Simulation summary

an isolated pair of neutral Li and Cr atoms (lowest electronic state found, the interaction energy over the bare nuclei's repulsion) was studied in scalar-relativistic r²SCAN (remark: not checked against measurements), where its screening function at r = 0.7 Å equals 0.0464, its screening function at r = 0.8 Å equals 0.0331, its screening function at r = 0.9 Å equals 0.0235, its screening function at r = 1 Å equals 0.0170, its screening function at r = 1.1 Å equals 0.0129 and its screening function at r = 1.2 Å equals 0.00987.
Within scalar-relativistic r²SCAN, an isolated pair of neutral Cu and La atoms (lowest electronic state found, the interaction energy over the bare nuclei's repulsion) (remark: not checked against measurements; r2SCAN's free La atom has a configuration that isn't the lowest in CCSD(T)) is found to have a screening function at r = 1 Å of 0.00638, a screening function at r = 1.1 Å of 0.00431, a screening function at r = 1.2 Å of 0.00294, a screening function at r = 1.3 Å of 0.00200, a screening function at r = 1.4 Å of 0.00134 and a screening function at r = 1.5 Å of 0.000866.
Within scalar-relativistic r²SCAN, an isolated pair of neutral Be and Ca atoms (lowest electronic state found, the interaction energy over the bare nuclei's repulsion) (remark: not checked against measurements) is found to have a screening function at r = 2.2 Å of 0.00121, a screening function at r = 2.4 Å of 0.000266, a screening function at r = 2.6 Å of -0.000147 and a screening function at r = 2.8 Å of -0.000568.
the Ne–Hf pair (neutral atoms, isolated) (lowest state found, V(r)/(Z_1Z_2e²/4πε_0r)) was studied in scalar-relativistic r²SCAN (remark: not checked against measurements; lacks spin-orbit coupling, which matters here), where its screening function at r = 0.8 Å equals 0.0147, its screening function at r = 0.9 Å equals 0.0102, its screening function at r = 1 Å equals 0.00726, its screening function at r = 1.1 Å equals 0.00517, its screening function at r = 1.2 Å equals 0.00364 and its screening function at r = 1.3 Å equals 0.00254.
the Cu–W pair (neutral atoms, isolated) (lowest state found, V(r)/(Z_1Z_2e²/4πε_0r)) was studied in scalar-relativistic r²SCAN (remark: not checked against measurements), where its screening function at r = 0.8 Å equals 0.0107 and its screening function at r = 0.9 Å equals 0.00707.
the Rh–La pair (neutral atoms, isolated) (lowest state found, V(r)/(Z_1Z_2e²/4πε_0r)) was studied in scalar-relativistic r²SCAN (remark: not checked against measurements; r2SCAN's free La atom has a configuration that isn't the lowest in CCSD(T)), where its screening function at r = 1.1 Å equals 0.00454, its screening function at r = 1.2 Å equals 0.00295, its screening function at r = 1.3 Å equals 0.00187, its screening function at r = 1.4 Å equals 0.00113, its screening function at r = 1.5 Å equals 0.000614 and its screening function at r = 1.6 Å equals 0.000259.
Within scalar-relativistic r²SCAN, the Ir–Pt pair (neutral atoms, isolated) (lowest state found, V(r)/(Z_1Z_2e²/4πε_0r)) (remark: not checked against measurements) is found to have a screening function at r = 0.45 Å of 0.0409, a screening function at r = 0.5 Å of 0.0317, a screening function at r = 0.6 Å of 0.0195, a screening function at r = 0.7 Å of 0.0125, a screening function at r = 0.8 Å of 0.00825 and a screening function at r = 0.9 Å of 0.00548.
the Mn–Bi pair (neutral atoms, isolated) (lowest state found, V(r)/(Z_1Z_2e²/4πε_0r)) was studied in scalar-relativistic r²SCAN (remark: not checked against measurements), where its screening function at r = 0.8 Å equals 0.0130 and its screening function at r = 0.9 Å equals 0.00919.
Within scalar-relativistic r²SCAN, an isolated pair of neutral Se and Cd atoms (lowest electronic state found, the interaction energy over the bare nuclei's repulsion) (remark: not checked against measurements) is found to have a screening function at r = 1.3 Å of 0.00251, a screening function at r = 1.4 Å of 0.00172, a screening function at r = 1.5 Å of 0.00116, a screening function at r = 1.6 Å of 0.000762, a screening function at r = 1.8 Å of 0.000265 and a screening function at r = 2 Å of 2.01e-05.
the Sc–Os pair (neutral atoms, isolated) (lowest state found, V(r)/(Z_1Z_2e²/4πε_0r)) was studied in scalar-relativistic r²SCAN (remark: not checked against measurements; lacks spin-orbit coupling, which matters here), where its screening function at r = 1.6 Å equals 9.67e-06, its screening function at r = 1.8 Å equals -0.000256 and its screening function at r = 2 Å equals -0.000386.
Within scalar-relativistic r²SCAN, the Ga–Mo pair (neutral atoms, isolated) (lowest state found, V(r)/(Z_1Z_2e²/4πε_0r)) (remark: not checked against measurements) is found to have a screening function at r = 0.3 Å of 0.132, a screening function at r = 0.35 Å of 0.104, a screening function at r = 0.4 Å of 0.0823, a screening function at r = 0.45 Å of 0.0662, a screening function at r = 0.5 Å of 0.0543 and a screening function at r = 0.6 Å of 0.0346.
the Ni–Sn pair (neutral atoms, isolated) (lowest state found, V(r)/(Z_1Z_2e²/4πε_0r)) was studied in scalar-relativistic r²SCAN (remark: not checked against measurements), where its screening function at r = 0.7 Å equals 0.0223, its screening function at r = 0.8 Å equals 0.0156, its screening function at r = 0.9 Å equals 0.0111, its screening function at r = 1 Å equals 0.00776, its screening function at r = 1.1 Å equals 0.00532 and its screening function at r = 1.2 Å equals 0.00360.
Within scalar-relativistic r²SCAN, the Ge–Rh pair (neutral atoms, isolated) (lowest state found, V(r)/(Z_1Z_2e²/4πε_0r)) (remark: not checked against measurements) is found to have a screening function at r = 0.3 Å of 0.130, a screening function at r = 0.35 Å of 0.101, a screening function at r = 0.4 Å of 0.0807, a screening function at r = 0.45 Å of 0.0656, a screening function at r = 0.5 Å of 0.0523 and a screening function at r = 0.6 Å of 0.0331.
the Mg–Ge pair (neutral atoms, isolated) (lowest state found, V(r)/(Z_1Z_2e²/4πε_0r)) was studied in scalar-relativistic r²SCAN (remark: not checked against measurements), where its screening function at r = 0.5 Å equals 0.0694, its screening function at r = 0.6 Å equals 0.0491, its screening function at r = 0.7 Å equals 0.0342, its screening function at r = 0.8 Å equals 0.0232, its screening function at r = 0.9 Å equals 0.0160 and its screening function at r = 1 Å equals 0.0113.
Within scalar-relativistic r²SCAN, the Be–Si pair (neutral atoms, isolated) (lowest state found, V(r)/(Z_1Z_2e²/4πε_0r)) (remark: not checked against measurements) is found to have a screening function at r = 0.25 Å of 0.289, a screening function at r = 0.3 Å of 0.245, a screening function at r = 0.35 Å of 0.206, a screening function at r = 0.4 Å of 0.172, a screening function at r = 0.45 Å of 0.142 and a screening function at r = 0.5 Å of 0.118.
the Rb–Tl pair (neutral atoms, isolated) (lowest state found, V(r)/(Z_1Z_2e²/4πε_0r)) was studied in scalar-relativistic r²SCAN (remark: not checked against measurements; lacks spin-orbit coupling, which matters here), where its screening function at r = 1.1 Å equals 0.00446, its screening function at r = 1.2 Å equals 0.00325, its screening function at r = 1.3 Å equals 0.00239, its screening function at r = 1.4 Å equals 0.00177, its screening function at r = 1.5 Å equals 0.00132 and its screening function at r = 1.6 Å equals 0.000993.
Within scalar-relativistic r²SCAN, the Xe–Tl pair (neutral atoms, isolated) (lowest state found, V(r)/(Z_1Z_2e²/4πε_0r)) (remark: not checked against measurements; lacks spin-orbit coupling, which matters here) is found to have a screening function at r = 3.25 Å of 1.64e-06 and a screening function at r = 3.5 Å of -2.05e-06.
the Si–Ca pair (neutral atoms, isolated) (lowest state found, V(r)/(Z_1Z_2e²/4πε_0r)) was studied in scalar-relativistic r²SCAN (remark: not checked against measurements), where its screening function at r = 0.15 Å equals 0.370, its screening function at r = 0.2 Å equals 0.283, its screening function at r = 0.25 Å equals 0.223, its screening function at r = 0.3 Å equals 0.183, its screening function at r = 0.35 Å equals 0.152 and its screening function at r = 0.4 Å equals 0.123.
an isolated pair of neutral Ca and Pt atoms (lowest electronic state found, the interaction energy over the bare nuclei's repulsion) was studied in scalar-relativistic r²SCAN (remark: not checked against measurements; lacks spin-orbit coupling, which matters here), where its screening function at r = 1.6 Å equals 0.000312, its screening function at r = 1.8 Å equals -0.000111 and its screening function at r = 2 Å equals -0.000319.
Within scalar-relativistic r²SCAN, the Co–W pair (neutral atoms, isolated) (lowest state found, V(r)/(Z_1Z_2e²/4πε_0r)) (remark: not checked against measurements; r2SCAN's free Co atom has a configuration that isn't the lowest in CCSD(T); lacks spin-orbit coupling, which matters here) is found to have a screening function at r = 1.6 Å of 0.000118, a screening function at r = 1.8 Å of -5.82e-05 and a screening function at r = 2 Å of -0.000111.
the C–Ar pair (neutral atoms, isolated) (lowest state found, V(r)/(Z_1Z_2e²/4πε_0r)) was studied in scalar-relativistic r²SCAN (remark: not checked against measurements), where its screening function at r = 0.35 Å equals 0.172, its screening function at r = 0.4 Å equals 0.142, its screening function at r = 0.45 Å equals 0.118, its screening function at r = 0.5 Å equals 0.101, its screening function at r = 0.6 Å equals 0.0765 and its screening function at r = 0.7 Å equals 0.0555.
Within scalar-relativistic r²SCAN, an isolated pair of neutral V and La atoms (lowest electronic state found, the interaction energy over the bare nuclei's repulsion) (remark: not checked against measurements) is found to have a screening function at r = 0.7 Å of 0.0231, a screening function at r = 0.8 Å of 0.0164 and a screening function at r = 0.9 Å of 0.0116.
Within scalar-relativistic r²SCAN, the Ru–Sn pair (neutral atoms, isolated) (lowest state found, V(r)/(Z_1Z_2e²/4πε_0r)) (remark: not checked against measurements) is found to have a screening function at r = 1.4 Å of 0.00192, a screening function at r = 1.5 Å of 0.00130, a screening function at r = 1.6 Å of 0.000858, a screening function at r = 1.8 Å of 0.000269, a screening function at r = 2 Å of -2.91e-05 and a screening function at r = 2.2 Å of -0.000166.
the F–Ar pair (neutral atoms, isolated) (lowest state found, V(r)/(Z_1Z_2e²/4πε_0r)) was studied in scalar-relativistic r²SCAN (remark: not checked against measurements), where its screening function at r = 0.35 Å equals 0.159, its screening function at r = 0.4 Å equals 0.133, its screening function at r = 0.45 Å equals 0.113, its screening function at r = 0.5 Å equals 0.0965, its screening function at r = 0.6 Å equals 0.0655 and its screening function at r = 0.7 Å equals 0.0429.